Simulation summary

At the r2SCAN level, a neutral N vacancy (site 1 of 2) in beta-Ge3N4 in P63/m (42-atom cell, Ge-rich) (remark: doubtful: it includes the strain energy of another functional's geometry) shows a formation energy of 2.93 eV. According to PET-OMAD-S (machine-learned potential), neutral V_Ga (next to 1 As and 3 Sb) in Ga₄PAs₂Sb in P3m1, no. 156 (32-atom cell, from the pure elements) has a formation energy of 1.43 eV. According to LDA, neutral Inᵢ in InAl₂P₃ in I-4m2, no. 119 (30-atom cell, from the pure elements) has a formation energy of 4.11 eV. At the r2SCAN level, neutral Te_Sb in GeBiSbTe₄ in R3m, no. 160 (28-atom cell, from the pure elements) (remark: doubtful: it includes the strain energy of another functional's geometry) shows a formation energy of 1.04 eV. According to LAK, neutral V_Rh in LiRhAl₂ in Fm-3m, no. 225 (32-atom cell, from the pure elements) (remark: doubtful: it includes the strain energy of another functional's geometry) has a formation energy of 3.36 eV. According to r2SCAN, neutral Zn_Ge in chalcopyrite ZnGeP₂ in I-42d, no. 122 (32-atom cell, from the pure elements) (remark: doubtful: it includes the strain energy of another functional's geometry) has a formation energy of 1.13 eV. According to PET-MAD-S 1.6 (machine-learned potential), neutral Rh_P in antifluorite Rh₂P (24-atom cell, Rh-rich) has a formation energy of 2.57 eV. According to rVV10, neutral Ge_Se (site 1 of 3) in SnGe₃S₂Se₂ in Pm, no. 6 (32-atom cell, from the pure elements) has a formation energy of 2.22 eV. At the SevenNet-0+D3(BJ) (machine-learned potential) level, neutral V_O (next to 3 Cd and 1 Zn) in ordered Cd₀.₅Zn₀.₅O in R3m, no. 160 (28-atom cell, from the pure elements) shows a formation energy of 2.51 eV. At the r2SCAN level, a neutral Ge-on-Si antisite in Ge3Si in P-4m2 (32-atom cell, Ge-rich) (remark: doubtful: it includes the strain energy of another functional's geometry) shows a formation energy of -0.02 eV. At the PBE+D3(BJ) level, neutral V_Te in In₄TeSe₂S in P3m1, no. 156 (32-atom cell, from the pure elements) shows a formation energy of 1.44 eV. At the PBEsol level, neutral V_Se in ordered ZnS₀.₅Se₀.₅ in P-4m2, no. 115 (under -1% of biaxial strain in the (001) plane, 32-atom cell, from the pure elements) (remark: doubtful: it includes the strain energy of another functional's geometry) shows a formation energy of 3.62 eV. At the r2SCAN level, neutral Tiᵢ in NZP-type CaTi₄P₆O₂₄ (35-atom cell, from the pure elements) (remark: doubtful: it includes the strain energy of another functional's geometry) shows a formation energy of -0.91 eV. At the r2SCAN+D3(BJ) level, neutral Zr_Hf in HfZr₂S₆ in P-3m1, no. 164 (36-atom cell, from the pure elements) shows a formation energy of 0.08 eV. At the PBE level, neutral V_Li (site 2 of 2) in Li₂Zn in Cm, no. 8 (27-atom cell, Zn-rich) shows a formation energy of 0.55 eV. At the PET-OMat-S (machine-learned potential) level, a neutral Si vacancy (next to 1 Mo, 5 Si and 4 W) in W2MoSi6 in Fmmm (27-atom cell, from the pure elements) shows a formation energy of 2.29 eV. According to PET-MAD-S 1.6 (machine-learned potential), neutral V_N (site 1 of 2) in Ti₂NbN₃ in Immm, no. 71 (30-atom cell, from the pure elements) has a formation energy of 1.89 eV. At the SevenNet-l3i5 (machine-learned potential) level, neutral V_N in rocksalt HfN in Fm-3m, no. 225 (32-atom cell, N-rich) shows a formation energy of 2.93 eV. At the vdW-DF level, neutral V_Mo in spinel Na₂MoO₄ (28-atom cell, from the pure elements) (remark: doubtful: it includes the strain energy of another functional's geometry) shows a formation energy of 15.96 eV. At the SevenNet-l3i5 (machine-learned potential) level, a neutral S interstitial in Al2S3 in R-3c (30-atom cell, S-rich) shows a formation energy of 2.43 eV. According to PET-MAD-S 1.6 (machine-learned potential), neutral V_Sn in SnPt₂Te₆ in P-3m1, no. 164 (36-atom cell, from the pure elements) has a formation energy of 2.34 eV. At the r2SCAN+D3(BJ) level, a neutral Br vacancy in CsVBr3 in P63/mmc (30-atom cell, from the pure elements) (remark: not the ground state; doubtful: it includes the strain energy of another functional's geometry) shows a formation energy of 3.94 eV. At the vdW-DF-cx level, neutral V_Hf (next to 6 N) in Hf₃CN₂ in P-3m1, no. 164 (24-atom cell, from the pure elements) (remark: doubtful: it includes the strain energy of another functional's geometry) shows a formation energy of 3.36 eV. At the r2SCAN+D4 level, neutral Al_As (site 1 of 6) in In₅AlAs₆ in P1, no. 1 (36-atom cell, from the pure elements) (remark: doubtful: it includes the strain energy of another functional's geometry) shows a formation energy of 3.11 eV. At the vdW-DF-C09 level, neutral V_Si (site 4 of 4) in PbSi₄C₅ in R3m, no. 160 (30-atom cell, from the pure elements) (remark: doubtful: it includes the strain energy of another functional's geometry) shows a formation energy of 7.56 eV. According to PBE, neutral V_Al (site 2 of 2) in beta-AlF₃ (24-atom cell, F-rich) (remark: doubtful: it includes the strain energy of another functional's geometry) has a formation energy of 3.35 eV. According to vdW-DF-C09, neutral V_Ti in ordered Zr₀.₅Ti₀.₅S₂ in P-3m1, no. 164 (24-atom cell, from the pure elements) (remark: doubtful: it includes the strain energy of another functional's geometry) has a formation energy of 7.48 eV. According to PBE, a neutral Ru vacancy in ThCr2Si2-type BaRu2As2 in I4/mmm (25-atom cell, from the pure elements) has a formation energy of 1.04 eV. At the PBEsol level, neutral V_Si (site 1 of 2) in ordered Ge₀.₅Si₀.₅O₂ in Pmmm, no. 47 (36-atom cell, from the pure elements) shows a formation energy of 14.27 eV. At the PBE level, neutral Hfᵢ in HfO₂ in P4₂/nmc, no. 137 (24-atom cell, O-rich) (remark: doubtful: it includes the strain energy of another functional's geometry) shows a formation energy of 16.23 eV. According to r2SCAN, neutral Sb_Pd in sudburyite (PdSb) (32-atom cell, Sb-rich) (remark: doubtful: it includes the strain energy of another functional's geometry) has a formation energy of 1.72 eV. At the MACE-MPA-0 (machine-learned potential) level, neutral V_O (site 3 of 4) in ZrSi₃O₈ in P3, no. 143 (36-atom cell, from the pure elements) shows a formation energy of 5.57 eV.